DFT results

When LaAu(CO3)2 (space group C2/c) is calculated with DFT-r2SCAN, the hydrostatic bulk modulus is 66.8 GPa.

When RbTe3 (space group C2/m) is calculated with r²SCAN+rVV10, the density of states at the Fermi level with spin-orbit coupling is 0.03 per eV per atom.

We ran DFT-r2SCAN on Al$_{5}$Cu$_{7}$Hf (space group Imm2) and found that its worst-axis resistivity scaling figure of merit ρ$_{0}$ × λ is 19.2 ×10⁻¹⁶ Ω m².

We ran r²SCAN+rVV10 on ZnIn2Te2S2 (space group P1) and found that its average Bader charge of Zn is 0.77 e, its average Bader charge of In is 1.07 e, its average Bader charge of Te is -0.53 e and its average Bader charge of S is -0.92 e.

We ran r²SCAN+rVV10 on Cd$_{2}$HgTe$_{3}$ (space group Cmc2$_{1}$) and found that its splitting of the top two valence bands is 0.00 eV.

When Sr3Zn8In3 (space group Immm) is calculated with DFT-r2SCAN, the ⟨V$_{Bader}$⟩(Sr) is 19.2 Å^3, the ⟨V$_{Bader}$⟩(Zn) is 21.0 Å^3 and the ⟨V$_{Bader}$⟩(In) is 27.2 Å^3.

We ran r²SCAN+rVV10 on Cs2TiPo3 (space group Cmcm) and found that its Cs-site V$_{zz}$ is 6.15 ×10²¹ V/m², its asymmetry parameter of the electric field gradient at Cs is 0.51, its modulus of the cesium nuclear quadrupole coupling e²Qq/h is 0.510 MHz, its highest nuclear quadrupole resonance frequency of cesium is 0.106 MHz, its Ti-site V$_{zz}$ is -1.34 ×10²¹ V/m² and its asymmetry parameter of the electric field gradient at Ti is 0.51.

We ran DFT-r2SCAN on Cs3NaZn2F8 (space group P-3m1) and found that its formation energy is -2.81 eV per atom.